r2SCAN run on PbHgSTe (space group R3m) (remark: doubtful: the gap is so narrow that the bands may be inverted) finished: m_e* = 0.18 m_e
r2SCAN run on Ca4ZnSe5 (calcium zinc selenide) (space group R-3m) finished: m_e* = 0.55 m_e